DFT results

DFT (PBEsol) run on alpha-PbO2 (Pbcn), (100) surface, 7.6 Å film finished: average nearest-neighbour interatomic distance = 2.111 Å, vertical distance between the film's topmost and bottommost nuclei = 7.280 Å, shortest interatomic distance = 2.069 Å
DFT (PBEsol) run on (10-10) trigonal CoNi2Si6 surface (P-3m1, #164), 6.6 Å film finished: E_surf = 1.88 J/m^2
DFT (LDA) run on monoclinic InGa5Te5Se (Cm, #8), 2D sheet, 1 layer (remark: doubtful) finished: EA = 4.02 eV
DFT (PBE) run on Hf2ZrS6, 2D sheet finished: IP = 6.42 eV
HSE06@PBE run on argutite (GeO2), (001)-oriented surface, 5.8 Å film finished: IP = 9.56 eV
vdW-DF-cx run on (010) monoclinic ordered Ge0.5Si0.5O2 surface (P2_1/c, #14), 6.5 Å film (remark: doubtful: it includes the strain energy of another functional's geometry) finished: E_surf = 1.37 J/m^2
PBE0@PBE run on (010) monoclinic LaYO3 surface (P2_1/m, #11), 5.7 Å film finished: calculated band gap Eg = 4.64 eV
hybrid DFT (HSE06) run on Mo2SeTe3 (Pmn21), sheet, 1 layer finished: calculated direct gap Eg,dir = 1.644 eV
DFT (PBEsol) run on (100) tetragonal CeAsS surface (P4/nmm, #129), 3.9 Å film finished: net magnetic moment μ = 0.22 Bohr magnetons per atom
optB88-vdW run on trigonal ordered W0.5Mo0.5S1.5Se0.5 (P3m1, #156), neutral tungsten-on-sulfur antisite defect (W(S)) (site 2 of 3), 24-atom cell finished: net magnetic moment of the simulation cell (spin only) = 2 μB, largest atomic spin magnetic moment = 1.300 μB
DFT (r2SCAN) run on TiTaSi4 (Amm2) finished: lattice parameter a = 3.578 Å, b-axis lattice constant = 3.534 Å, c-axis length = 13.71 Å, calculated density = 6.536 g cm⁻³, average nearest-neighbour interatomic distance = 2.503 Å, shortest interatomic distance = 2.395 Å
HSE06@PBE run on trigonal ordered In0.5Ga0.5Se0.5Te0.5 (P3m1, #156), 2D sheet, 2 layers (remark: doubtful) finished: EA = 4.50 eV
PBE+D3(BJ) run on hexagonal Ca3Hg3As2P (P-6, #174) finished: density of states within about 0.4 eV of the Fermi energy = 0.389 states/eV per atom
SevenNet-l3i5+D3(BJ) (machine-learned potential) run on monoclinic SnPtS4 (P2/m, #10) (remark: without LO-TO splitting) finished: top zone-centre optical mode = 316 1/cm
rSCAN run on (110) cubic Cs2NaScF6 surface (Fm-3m, #225), 9.1 Å film finished: calculated band gap Eg = 6.86 eV
MACE-MPA-0 (machine-learned potential) run on orthorhombic ordered Si1.5Ge0.5C (Imm2, #44) finished: Hill shear modulus = 68.91 GPa, Hill Young's modulus EH = 179.8 GPa, Hill-averaged Poisson ratio = 0.305, empirically estimated Vickers hardness = 10.40 GPa, polycrystalline P-wave velocity = 8.073 km/s, polycrystalline shear wave velocity = 4.276 km/s
RPBE run on TiS2 (P-3m1), sheet, 1 layer (remark: doubtful: it includes the strain energy of another functional's geometry) finished: E_form = -1.20 eV/atom
DFT (PBE) run on H2P2ZrO6, neutral phosphorus vacancy (V(P)) in a sheet, 33-atom cell, from the pure elements (remark: doubtful) finished: E_form = 7.60 eV
WC run on InGa3As3Sb (Cm), (010) surface, 8.3 Å film finished: EA = 3.98 eV
DFT (LDA) run on (100) monoclinic TiTaAl4 surface (P2/m, #10), 6.0 Å film finished: average nearest-neighbour interatomic distance = 2.695 Å, vertical distance between the film's topmost and bottommost nuclei = 4.302 Å, shortest interatomic distance = 2.642 Å
GLLB-SC run on alpha-GeSe (Pnma) (remark: doubtful) finished: hole effective mass (harmonic mean over directions) = 0.363 m_e
DFT (PBEsol) run on wurtzite AlAs, substitutional germanium on the aluminum site (Ge(Al)), 1 in 18 (remark: doubtful) finished: net magnetic moment of the simulation cell (spin only) = 0.196 μB, largest atomic spin magnetic moment = 0.021 μB
DFT (PBEsol) run on Cu2InGaW4O16 (C2) (remark: doubtful) finished: me* = 1.70 m_e
PET-OMAD-S (machine-learned potential) run on (010) orthorhombic ordered Mg0.25Zn0.75O surface (Amm2, #38), 3.9 Å film finished: E_surf = 2.87 J/m^2
DFT (PBEsol) run on Ge4H, sheet finished: EA = 4.06 eV
PET-OMat-S+D3(BJ) (machine-learned potential) run on 1T-HfSe2 (P-3m1) finished: volume per atom = 24.3 Å³/atom
PET-MAD-S 1.6 (machine-learned potential) run on orthorhombic PdSe2 (Pbca), (100) surface, 12.6 Å film finished: E_surf = 0.26 J/m^2
DFT (PBE) run on monoclinic ordered W0.5Mo0.5O3 (P2_1/m, #11), substitutional nitrogen on the oxygen site (N(O)) (site 2 of 6), 4.17% N finished: net magnetic moment of the simulation cell (spin only) = 1 μB, largest atomic spin magnetic moment = 0.693 μB
DFT (PBE) run on trigonal Ca3Ag3P2Bi (P3, #143), substitutional silicon on the phosphorus site (Si(P)) (next to 3 Ag and 6 Ca), 1 in 6 finished: substitution energy = 1.49 eV
DFT (PBEsol) run on (110) 3C-GaP surface, 3.8 Å film finished: IP = 5.57 eV [experiment: ionisation energy = 5.98 eV (single crystal, (110) face, 1x1 surface)]
DFT (LDA) run on Hf2ZrS2Se4 (Cm), sheet, 2 layers finished: calculated direct gap Eg,dir = 0.460 eV
DFT (r2SCAN) run on (0001) C40 VSi2 surface, 8.5 Å film (remark: doubtful: it includes the strain energy of another functional's geometry) finished: E_surf = 2.11 J/m^2